Computed values

## Ti5SiN8 (I-4)
HSEsol results
theoretical band gap: 2.11 eV

## W$_2$MoO$_9$ (Cmmm, #65), under uniaxial strain of +1.2% in the [010] direction
DFT-PBEsol results
energy relative to the unstrained cell: 2.165 meV/atom
uniaxial stress, positive in tension: 4.177 GPa

## Mg$_3$P$_2$ (trimagnesium diphosphide) (P$\bar{3}$m1, #164)
DFT-PBE results
theoretical smallest direct gap: 1.749 eV
measured: Mg3P2 (Ia-3): band gap 1.6 eV (approximate value)

## CLYC (caesium lithium yttrium chloride)
DFT-PBE results
electron effective mass: 1.57 electron masses